Computed values

r2SCAN gives a Ga atom (bonded to 4 O; 3.23 Å from the defect) at an O vacancy holding one H (charge -1; as H on metal; the missing O was bonded to 3 Ga; nearest metals Ga at 1.6 Å, Ga at 1.7 Å, Ga at 2.2 Å, Ga at 3.2 Å and Ga at 3.3 Å) in amorphous GaZnO_x (Ga/Zn = 5/1) (remark: such values missed their lab check; a learned potential made the glass; metals trap two of the electrons; the sign means little, as η is near 1) a ⁷¹Ga C_Q of -20.8 MHz and a η<sub>Q</sub> of 0.95. LAK on r²SCAN geometries gives a Ga atom (bonded to 4 O; 3.87 Å from the defect) at an O vacancy holding one H (charge -1; as H on metal; the missing O was bonded to 3 Ga; nearest metals Ga at 1.7 Å, Ga at 1.8 Å, Ga at 2.2 Å, In at 3.2 Å and Ga at 3.4 Å) in amorphous In-Ga oxide (In:Ga = 1:5) (remark: such values missed their lab check; a learned potential made the glass; metals trap two of the electrons, and in HSE06 such forms are almost never as stable as charge +1) a ⁷¹Ga C_Q of 20.4 MHz. LAK on r²SCAN geometries predicts that a Ga atom (neighbours O at 1.78, 1.87, 1.94 and 1.95 Å; nearest metal Ga at 2.84 Å; 3.63 Å from the defect) at an O vacancy (charge +2; the missing O was bonded to 3 Ga; nearest metals Ga at 2.3 Å, Ga at 2.4 Å, Ga at 2.7 Å, Zn at 2.9 Å and Ga at 3.1 Å) in amorphous GaZnO_x (Ga/Zn = 2/1) (remark: such values missed their lab check; a learned potential made the glass; includes a lasting rearrangement of the glass) has a ⁷¹Ga C_Q of -29.2 MHz and a η<sub>Q</sub> of 0.73. HSE06 on r²SCAN geometries gives a Ga atom (with a share of the trapped electrons; neighbours O at 1.87, 1.88 and 1.92 Å; nearest metal Ga at 2.39 Å; 1.69 Å from the defect) at an O vacancy (charge 0; the missing O was bonded to 2 Ga and 1 Zn; nearest metals Ga at 1.7 Å, Ga at 1.7 Å, Zn at 2.8 Å, Ga at 3.2 Å and Ga at 3.3 Å) in amorphous indium gallium zinc oxide with an atomic ratio of In:Ga:Zn = 1:3:2 (remark: such values missed their lab check; a learned potential made the glass) a ⁷¹Ga C_Q of -23.2 MHz and a η<sub>Q</sub> of 0.06. HSE06 on r²SCAN geometries gives a Ga atom (bonded to 4 O; 3.56 Å from the defect) at an O vacancy holding one H (charge +1; as H on metal; the missing O was bonded to 1 In, 1 Ga and 1 Zn; nearest metals Ga at 1.9 Å, Zn at 2.2 Å, Zn at 2.7 Å, In at 3.0 Å and Ga at 3.7 Å) in amorphous indium gallium zinc oxide with an atomic ratio of In:Ga:Zn = 2:1:2 (remark: such values missed their lab check; a learned potential made the glass) a ⁷¹Ga C_Q of 16.6 MHz. r2SCAN predicts that a Ga atom (bonded to 5 O at 1.88 to 2.16 Å) in amorphous In-Ga-Zn oxide (In:Ga:Zn = 2:1:1) (defect-free, quenched sample 8) (remark: such values missed their lab check; a learned potential made the glass) has a ⁷¹Ga C_Q of 11.2 MHz and a η<sub>Q</sub> of 0.36. LAK on r²SCAN geometries predicts that a Ga atom (bonded to 4 O; 3.98 Å from the defect) at interstitial H (charge -1; as H on metal; nearest metals Ga at 1.6 Å, Ga at 2.0 Å, Ga at 3.1 Å, Ga at 3.6 Å and Ga at 3.6 Å) in amorphous Ga<sub>2</sub>O<sub>3</sub> (remark: such values missed their lab check; a learned potential made the glass; usually not the lowest form at this charge) has a ⁷¹Ga C_Q of -11.6 MHz. LAK on r²SCAN geometries predicts that a Ga atom (bonded to 4 O; 3.75 Å from the defect) at interstitial H (charge -1; as H on metal; nearest metals In at 1.9 Å, In at 1.9 Å, In at 2.8 Å, Ga at 3.0 Å and Ga at 3.1 Å) in amorphous indium gallium zinc oxide with an atomic ratio of In:Ga:Zn = 2:3:1 (remark: such values missed their lab check; a learned potential made the glass; usually not the lowest form at this charge; includes a lasting rearrangement of the glass) has a ⁷¹Ga C_Q of 11.2 MHz. HSE06 on r²SCAN geometries predicts that a Ga atom (bonded to 5 O; 2.89 Å from the defect) at an O vacancy holding one H (charge -1; as H on metal; the missing O was bonded to 2 Ga; nearest metals Ga at 1.9 Å, Ga at 2.3 Å, Zn at 2.6 Å, Ga at 2.9 Å and Zn at 3.0 Å) in amorphous indium gallium zinc oxide with an atomic ratio of In:Ga:Zn = 1:4:1 (remark: such values missed their lab check; a learned potential made the glass; metals trap two of the electrons, and in HSE06 such forms are almost never as stable as charge +1) has a ⁷¹Ga C_Q of 10.6 MHz. HSE06 on r²SCAN geometries predicts that a Ga atom (bonded to 4 O at 1.84 to 1.89 Å) (the lower in coupling of 2 such) in amorphous InGaO_x (In/Ga = 1/2) (defect-free, quenched sample 4) (remark: such values missed their lab check; a learned potential made the glass) has a ⁷¹Ga C_Q of -8.4 MHz. HSE06 on r²SCAN geometries predicts that a Ga atom (bonded to 4 O; 2.70 Å from the defect) at interstitial H (charge -1; as H on metal; nearest metals Ga at 1.6 Å, Ga at 2.7 Å, Zn at 2.7 Å, Zn at 3.0 Å and Zn at 3.3 Å) in amorphous indium gallium zinc oxide with an atomic ratio of In:Ga:Zn = 1:2:1 (remark: such values missed their lab check; a learned potential made the glass; usually not the lowest form at this charge) has a ⁷¹Ga C_Q of 17.7 MHz. HSE06 on r²SCAN geometries gives a Ga atom (with a share of the trapped electrons; neighbours O at 1.87, 1.92 and 1.94 Å; nearest metal Ga at 2.46 Å; 4.96 Å from the defect) at interstitial H (charge -1; as a hydroxyl; nearest metals Zn at 2.4 Å, Zn at 2.5 Å, Ga at 2.6 Å, Ga at 2.8 Å and Zn at 3.0 Å) in amorphous GaZnO_x (Ga/Zn = 1/1) (remark: such values missed their lab check; a learned potential made the glass; metals trap two of the electrons; includes a lasting rearrangement of the glass; the sign means little, as η is near 1) a ⁷¹Ga C_Q of 28.1 MHz and a η<sub>Q</sub> of 0.91.